DFT results

1. a-SiOCN containing 11 at.% H (Si₄₀O₄₀N₁₈C₁₀H₁₄ cell), reaction Si-O + H2 → Si-H + H-O of one molecule with one Si-O bond, before reaction, with the molecule sitting by one 1.67 Å bond chosen for a low TS, where the attacked Si has bonds to 3 O and 1 C, and the leaving O to 2 Si with a bond angle of 158°: r2SCAN+rVV10 (remark: the glass is a bond-switching model) internuclear distance r between the attacked silicon and the leaving oxygen 1.67 Å, distance of the molecule's attacking hydrogen atom from the attacked silicon atom 6.18 Å, distance between the attacking H of the molecule and the transferred H 0.75 Å, O···H distance (leaving atom to transferred atom) 6.09 Å
2. amorphous-phase Hf₂Si₂O₅N₂, reaction Si-O + HF → Si-F + H-O of one molecule with one Si-O bond, reaction product for one scissile bond of 1.62 Å, chosen for a low-energy TS, Si under attack linked to 3 O and 1 N, leaving-group O linked to 2 Si at 132° to that bond: r2SCAN+rVV10 (remark: a learned potential made the glass; other bonds change too; the molecule splits at another bond first; the attacked bond doesn't fully break) internuclear distance r between the attacked silicon and the leaving oxygen 1.91 Å, r(Si_attacked–F_molecule) 1.78 Å, r(F_mol···H_transferred) 3.24 Å, O···H distance (leaving atom to transferred atom) 1.00 Å
3. H-free a-SiO_xC_y with 9 at.% C (cell composition Si₄₂C₁₀O₆₄), reaction Si-O + H2O → Si-OH + H-O of one molecule with one Si-O bond, one 1.61 Å bond taken as typical, in a 129° Si–O–Si linkage with 4 O on the attacked Si and 2 Si on the leaving-group O, once the product has formed: r2SCAN+rVV10 (remark: the glass is a bond-switching model; the attacked bond doesn't fully break) internuclear distance r between the attacked silicon and the leaving oxygen 2.04 Å, r(Si_attacked–O_molecule) 1.64 Å, r(O_mol···H_transferred) 3.32 Å, O···H distance (leaving atom to transferred atom) 0.99 Å
4. a-SiO₂ with a low mass density, reaction Si-O + H2O → Si-OH + H-O of one molecule with one Si-O bond, one 1.63 Å bond taken as typical, in a 127° Si–O–Si linkage with 4 O on the attacked Si and 2 Si on the leaving-group O, once the product has formed: r2SCAN+rVV10 (remark: the glass is a bond-switching model; other bonds change too) internuclear distance r between the attacked silicon and the leaving oxygen 3.69 Å, r(Si_attacked–O_molecule) 1.66 Å, r(O_mol···H_transferred) 3.21 Å, O···H distance (leaving atom to transferred atom) 0.97 Å
5. borophosphosilicate glass with three B and two P to 14 Si (modelled as Si28B6P4O75), reaction Si-O + HF → Si-F + H-O of one molecule with one Si-O bond, at one 1.63 Å bond picked for a low transition state, with the attacked Si bonded to 4 O, and the leaving O to 2 Si at an angle of 126° to the bond, with the molecule beside it, before it reacts: r2SCAN+rVV10 (remark: the glass is a bond-switching model) internuclear distance r between the attacked silicon and the leaving oxygen 1.66 Å, r(Si_attacked–F_molecule) 3.21 Å, r(F_mol···H_transferred) 0.95 Å, O···H distance (leaving atom to transferred atom) 1.81 Å
6. amorphous phosphosilicate with a 1:8 phosphorus-to-silicon atom ratio (represented by Si₃₂P₄O₇₄), reaction Si-O + HCl → Si-Cl + H-O of one molecule with one Si-O bond, one 1.63 Å bond taken as typical, in a 156° Si–O–Si linkage with 4 O on the attacked Si and 2 Si on the leaving-group O, once the product has formed: r2SCAN+rVV10 (remark: the glass is a bond-switching model) internuclear distance r between the attacked silicon and the leaving oxygen 4.46 Å, r(Si_attacked–Cl_molecule) 2.00 Å, r(Cl_mol···H_transferred) 2.26 Å, O···H distance (leaving atom to transferred atom) 0.96 Å
7. low-k organosilicate glass (SiCOH) with a 1:1 CH3:Si ratio (Si₂₂C₂₂O₃₃H₆₆ supercell), reaction Si-O + HF → Si-F + H-O of one molecule with one Si-O bond, before reaction, with the molecule sitting by one 1.63 Å bond chosen for a low TS, where the attacked Si has bonds to 3 O and 1 C, and the leaving O to 2 Si with a bond angle of 132°: r2SCAN+rVV10 (remark: the glass is a bond-switching model) internuclear distance r between the attacked silicon and the leaving oxygen 1.66 Å, r(Si_attacked–F_molecule) 3.44 Å, r(F_mol···H_transferred) 0.96 Å, O···H distance (leaving atom to transferred atom) 1.66 Å
8. amorphous-phase HfSiO₄, reaction Si-O + H2O → Si-OH + H-O of one molecule with one Si-O bond, one 1.62 Å bond taken as typical, in a 133° Si–O–Si linkage with 4 O on the attacked Si and 2 Si on the leaving-group O, once the product has formed: r2SCAN+rVV10 (remark: a learned potential made the glass; other bonds change too) internuclear distance r between the attacked silicon and the leaving oxygen 3.21 Å, r(Si_attacked–O_molecule) 1.64 Å, r(O_mol···H_transferred) 1.78 Å, O···H distance (leaving atom to transferred atom) 0.98 Å
9. organosilicate glass (SiCOH) with two methyl groups to three Si (modelled as Si27C18O45H54), reaction Si-O + H2S → Si-SH + H-O of one molecule with one Si-O bond, at one 1.63 Å bond picked as typical, with the attacked Si bonded to 3 O and 1 C, and the leaving O to 2 Si at an angle of 148° to the bond, at the transition state: r2SCAN+rVV10 (remark: the glass is a bond-switching model) internuclear distance r between the attacked silicon and the leaving oxygen 1.95 Å, r(Si_attacked–S_molecule) 2.50 Å, r(S_mol···H_transferred) 1.84 Å, O···H distance (leaving atom to transferred atom) 1.05 Å
10. Si₃₀B₈O₇₂ model of borosilicate glass with four B for every 15 Si, reaction Si-O + H2O → Si-OH + H-O of one molecule with one Si-O bond, molecular precursor state at one 149° Si–O–Si bridge selected for a low transition state, bond to be broken 1.62 Å, 4 O on the attacked Si, 2 Si on the leaving O: r2SCAN+rVV10 (remark: the glass is a bond-switching model) internuclear distance r between the attacked silicon and the leaving oxygen 1.63 Å, r(Si_attacked–O_molecule) 3.34 Å, r(O_mol···H_transferred) 0.97 Å, O···H distance (leaving atom to transferred atom) 2.92 Å
11. amorphous Si₃₆O₇₅H₆ cell representing SiO₂ with one OH per six silicon atoms, reaction Si-OH + H2O → Si-OH + H2O of one molecule with one Si-OH bond, at one 1.62 Å bond picked as typical, with the attacked Si bonded to 4 O, and the leaving O to 1 H and 1 Si at an angle of 118° to the bond, with the molecule beside it, before it reacts: r2SCAN+rVV10 (remark: the glass is a bond-switching model) internuclear distance r between the attacked silicon and the leaving oxygen 1.64 Å, r(Si_attacked–O_molecule) 3.43 Å, r(O_mol···H_transferred) 0.98 Å, O···H distance (leaving atom to transferred atom) 1.77 Å
12. amorphous Si2N2O, reaction Si-O + HBr → Si-Br + H-O of one molecule with one Si-O bond, at one 1.63 Å bond picked as typical, with the attacked Si bonded to 2 O and 2 N, and the leaving O to 2 Si at an angle of 135° to the bond, with the molecule beside it, before it reacts: r2SCAN+rVV10 (remark: a learned potential made the glass) internuclear distance r between the attacked silicon and the leaving oxygen 1.65 Å, r(Si_attacked–Br_molecule) 2.25 Å, r(Br_mol···H_transferred) 1.44 Å, O···H distance (leaving atom to transferred atom) 2.55 Å
13. amorphous-phase MgSiO₃, reaction Si-O + H2O → Si-OH + H-O of one molecule with one Si-O bond, at one 1.62 Å bond picked as typical, with the attacked Si bonded to 4 O, and the leaving O to 1 Si and 2 Mg at angles of 98° and 130° to the bond, with the molecule beside it, before it reacts: r2SCAN+rVV10 (remark: a learned potential made the glass; other bonds change too) internuclear distance r between the attacked silicon and the leaving oxygen 1.60 Å, r(Si_attacked–O_molecule) 4.07 Å, r(O_mol···H_transferred) 0.99 Å, O···H distance (leaving atom to transferred atom) 3.18 Å
14. fluorosilicate glass (SiOF) with 7% F (modelled as Si36F8O68), reaction Si-O + HCl → Si-Cl + H-O of one molecule with one Si-O bond, at one 1.62 Å bond picked for a low product, with the attacked Si bonded to 1 F and 3 O, and the leaving O to 2 Si at an angle of 135° to the bond, in the product: r2SCAN+rVV10 (remark: the glass is a bond-switching model) internuclear distance r between the attacked silicon and the leaving oxygen 3.45 Å, r(Si_attacked–Cl_molecule) 2.01 Å, r(Cl_mol···H_transferred) 3.99 Å, O···H distance (leaving atom to transferred atom) 0.97 Å